Computed values

Crystal & Space group & Case & Method & Result \\
\hline
Na2Al2As3 & #14 & (010) biaxial strain, ε = +1.2% & DFT (r2SCAN) & calculated minimum vertical band gap 1.539 eV \\
Cs3SO4F & P-43m & - & MN12-SX & calculated minimum vertical band gap 5.535 eV \\
ZnAl2SnN4 & #6 & - & hybrid DFT (HSE06) & calculated minimum vertical band gap 2.169 eV; direction-averaged hole mass mh (harmonic mean) 0.667 m_e \\
C26H16O2 & P21/c & at 1.5 GPa & rVV10 & calculated minimum vertical band gap 1.654 eV \\
In8P7Sb & P-4m2 & - & HISS+SOC & calculated minimum vertical band gap 1.348 eV; direction-averaged hole mass mh (harmonic mean) 0.200 m_e \\
ordered InSe0.25S0.75 & #8 & - & r²SCAN0 & calculated minimum vertical band gap 2.272 eV \\
SnGe6Se3Te4 & #160 & - & rev-vdW-DF2 & calculated minimum vertical band gap 0.414 eV \\
COSe & #160 & - & HISS & calculated minimum vertical band gap 5.900 eV; direction-averaged hole mass mh (harmonic mean) 2.562 m_e \\
PbH4 & I-43m & - & DFT (LDA) & calculated minimum vertical band gap 4.328 eV \\
ordered Rb0.5K0.5HSO3 & #1 & [001] axis strained uniaxially by -1.5% & DFT (r2SCAN) & calculated minimum vertical band gap 5.463 eV \\
NaMg4PAs2 & #123 & - & hybrid DFT (HSE06) & calculated minimum vertical band gap 1.730 eV \\
CdSnO2 & #74 & - & HSEsol & calculated minimum vertical band gap 1.424 eV \\